According to r2SCAN, the NiPt<sub>5</sub>(131) surface (Cmmm) (top layer NiPt<sub>5</sub>, then NiPt<sub>5</sub>) has a sphere-integrated magnetic moment of the topmost nickel atoms of 1.25 μ_B.

According to r2SCAN+U, the CaV<sub>2</sub>O<sub>4</sub>(110) surface (C222<sub>1</sub>) (top layer O, then 2 V) has a sphere-integrated magnetic moment of the topmost vanadium atoms of 1.39 μ_B.

According to r2SCAN, the antiperovskite Mn<sub>3</sub>IrN(110) surface (top layer half a plane of Mn, then MnIrN) has a sphere-integrated magnetic moment of the topmost manganese atoms of 3.64 μ_B.

According to r2SCAN+U, the thortveitite-type dimanganese diphosphate(010) surface (C2/m) (top layer Mn, then 2 O) has a sphere-integrated magnetic moment of the topmost manganese atoms of 4.10 μ_B.

According to r2SCAN+rVV10, the Mn<sub>3</sub>Sb<sub>4</sub>(N<sub>2</sub>H<sub>4</sub>)<sub>2</sub>(OH)<sub>2</sub>S<sub>8</sub>(010) surface (P-1) (top layer Mn, then HS) has a sphere-integrated magnetic moment of the topmost manganese atoms of 3.73 μ_B.

According to r2SCAN, the Y<sub>2</sub>FeAl<sub>4</sub>Ge<sub>2</sub>(101) surface (I4/mmm) (top layer Al, then Ge) has a sphere-integrated magnetic moment of the topmost iron atoms of 1.88 μ_B.

At the r2SCAN+U level, the beta-iron(III) molybdate(100) surface (top layer O, then O and MoO) shows a sphere-integrated magnetic moment of the topmost iron atoms of 3.91 μ_B.

At the r2SCAN level, the Sr<sub>2</sub>InIrO<sub>6</sub>(010) surface (P2<sub>1</sub>/c) (top layer O, then O and SrO) shows a sphere-integrated magnetic moment of the topmost iridium atoms of 0.70 μ_B.

According to r2SCAN+U+rVV10, the MnMo<sub>2</sub>F<sub>12</sub>(011) surface (P-1) (top layer F, then F and F) has a sphere-integrated magnetic moment of the topmost molybdenum atoms of 0.51 μ_B and a sphere-integrated magnetic moment of the topmost manganese atoms of 4.14 μ_B.

At the r2SCAN level, the (001) surface of La2Co3 (Cmce) (ending in half a plane of Co over La) shows a sphere-integrated magnetic moment of the topmost cobalt atoms of 0.59 μ_B.

According to r2SCAN, the UReC<sub>2</sub>(001) surface (Pnma) (top layer C, then U) has a sphere-integrated magnetic moment of the topmost uranium atoms of 1.39 μ_B.

At the r2SCAN+U level, the CrVAsO<sub>6</sub>(100) surface (P4<sub>2</sub>nm) (top layer 3 O, then CrVAs) shows a sphere-integrated magnetic moment of the topmost chromium atoms of 2.35 μ_B and a sphere-integrated magnetic moment of the topmost vanadium atoms of 0.71 μ_B.

According to r2SCAN, the orthorhombic gadolinium disilicate(010) surface (Pnma) (top layer Gd, then 2 O) has a sphere-integrated magnetic moment of the topmost gadolinium atoms of 6.73 μ_B.

According to r2SCAN+U+rVV10, the (0001) surface of K3Mo2Br9 (P63/m) (ending in K over 3 Br) has a sphere-integrated magnetic moment of the topmost molybdenum atoms of 2.22 μ_B.

At the r2SCAN level, the Gd<sub>2</sub>Cu(SO<sub>4</sub>)<sub>2</sub>(TeO<sub>3</sub>)<sub>2</sub>(001) surface (P-1) (top layer Gd, then O) shows a sphere-integrated magnetic moment of the topmost gadolinium atoms of 6.85 μ_B and a sphere-integrated magnetic moment of the topmost copper atoms of 0.68 μ_B.

According to r2SCAN, the (111) surface of Ce3Ga (Pm-3m) (ending in Ce3Ga over Ce3Ga) has a sphere-integrated magnetic moment of the topmost cerium atoms of 0.97 μ_B.

According to r2SCAN+U, the beta-oxovanadium(IV) sulfate(011) surface (Pnma) (top layer half a plane of O, then S, half a plane of O and 2 O) has a sphere-integrated magnetic moment of the topmost vanadium atoms of 0.73 μ_B.

At the r2SCAN level, the (111) surface of Co2MnAl (Fm-3m) (ending in half a plane of Mn over Co) shows a sphere-integrated magnetic moment of the topmost manganese atoms of 3.79 μ_B and a sphere-integrated magnetic moment of the topmost cobalt atoms of 1.54 μ_B.

According to r2SCAN, the (10-10) surface of URhIn (P-62m) (ending in U over Rh) has a sphere-integrated magnetic moment of the topmost uranium atoms of 2.32 μ_B.

According to r2SCAN, the FeCo<sub>3</sub>Ga<sub>4</sub>(001) surface (P4/mmm) (top layer half a plane of Fe, then Ga) has a sphere-integrated magnetic moment of the topmost iron atoms of 2.92 μ_B and a sphere-integrated magnetic moment of the topmost cobalt atoms of 0.89 μ_B.

At the r2SCAN+U level, the (11-1) surface of Mn2O(BO3) (P21/c) (ending in O over OB) shows a sphere-integrated magnetic moment of the topmost manganese atoms of 3.99 μ_B.

At the r2SCAN level, the (111) surface of Co2TaAl (Fm-3m) (ending in half a plane of Al over Co) shows a sphere-integrated magnetic moment of the topmost cobalt atoms of 1.20 μ_B.

At the r2SCAN+U level, the (001) surface of Sr2Co(BO3)2 (C2/m) (ending in Sr over 2 O) shows a sphere-integrated magnetic moment of the topmost cobalt atoms of 2.62 μ_B.

According to r2SCAN, the UCr<sub>2</sub>Al<sub>20</sub>(110) surface (Fd-3m) (top layer half a plane of CrAl, then 2 Al) has a sphere-integrated magnetic moment of the topmost chromium atoms of 3.38 μ_B and a sphere-integrated magnetic moment of the topmost uranium atoms of 2.26 μ_B.

According to r2SCAN, the Sc<sub>5</sub>Ge<sub>2</sub>Te<sub>2</sub>(001) surface (Cmce) (top layer half a plane of ScTe<sub>2</sub>, then Ge) has a sphere-integrated magnetic moment of the topmost scandium atoms of 0.42 μ_B.

At the r2SCAN level, the MnPd<sub>7</sub>(110) surface (Cmmm) (top layer half a plane of Pd, then Pd, Pd, Pd and Mn) shows a sphere-integrated magnetic moment of the topmost palladium atoms of 0.23 μ_B and a sphere-integrated magnetic moment of the topmost manganese atoms of 4.16 μ_B.

At the r2SCAN+U level, the AgNi(CO<sub>3</sub>)<sub>2</sub>(11-1) surface (C2/c) (top layer O, then O and Ag) shows a sphere-integrated magnetic moment of the topmost silver atoms of 0.22 μ_B and a sphere-integrated magnetic moment of the topmost nickel atoms of 1.69 μ_B.

At the r2SCAN+U level, the Sr<sub>2</sub>Mn<sub>2</sub>SnO<sub>8</sub>(110) surface (C2/m) (top layer O, then O and Sr) shows a sphere-integrated magnetic moment of the topmost manganese atoms of 2.40 μ_B.

According to r2SCAN, the Ba<sub>2</sub>IrO<sub>4</sub>(103) surface (I4<sub>1</sub>/acd) (top layer BaO<sub>2</sub>, then Ir) has a sphere-integrated magnetic moment of the topmost iridium atoms of 1.05 μ_B.

According to r2SCAN+rVV10, the C<sub>6</sub>H<sub>6</sub>Cl<sub>2</sub>FeN<sub>2</sub>S<sub>2</sub>(100) surface (C2/c) (top layer H, then C) has a sphere-integrated magnetic moment of the topmost iron atoms of 3.43 μ_B.

At the r2SCAN level, the (100) surface of Hf4TiN5 (I4/m) (ending in half a plane of TiN over HfN) shows a sphere-integrated magnetic moment of the topmost titanium atoms of 0.37 μ_B.

At the r2SCAN level, the YTiGe(101) surface (P4/nmm) (top layer half a plane of Ge, then Ti) shows a sphere-integrated magnetic moment of the topmost titanium atoms of 0.62 μ_B.